Calculated properties

monoclinic SrAg₂Sn₂ in C2/m / r2SCAN / wavelength of the dip in R(λ): 690 nm / dip reflectance: 37 %
rhombohedral La₃ScIr₈ in R3m, 193Ir Mössbauer parameters / r2SCAN / mean isomer shift δ with respect to metallic iridium: 1.06 mm/s
monoclinic Sm₅Ru₂O₁₂ in C2/m / HSE06 (remark: 4f levels left out) / calculated band gap: 2.13 eV
monoclinic NiRh in C2 / r2SCAN / calculated band gap: 0.00 eV
tetragonal NaLaSe₄ in P4/nbm / r2SCAN+rVV10 / energy separation between the two highest valence bands: 0.35 eV
trigonal Ac₆MnSi₂S₁₄ in P3 / r2SCAN+rVV10 / conduction-band effective mass parallel to the ab plane: 1.6 m_e / electron effective mass along [001]: 0.53 m_e
orthorhombic europic fluoride / r2SCAN / shear modulus of elasticity: 52.8 GPa / modulus of elasticity: 138 GPa / Poisson coefficient: 0.31 / crystallographic density D_x: 6.82 g/cm3 / inverse volume compressibility: 119 GPa / universal anisotropy: 0.36; vs observed: density 6.78 g/cm³ (orthorhombic)
tetragonal Zn₃Mn₉O₁₆ in P4̄m2 / r2SCAN+U / per-atom electron population of the occupied Zn(3d) states: 9.9 / band center ε_3d − E_VBM of occupied Zn states: -5.40 eV / per-atom electron population of the occupied Mn(3d) states: 4.9 / band center ε_3d − E_VBM of occupied Mn states: -3.65 eV / per-atom electron population of the occupied O(2p) states: 5.2 / band center ε_2p − E_VBM of occupied O states: -3.87 eV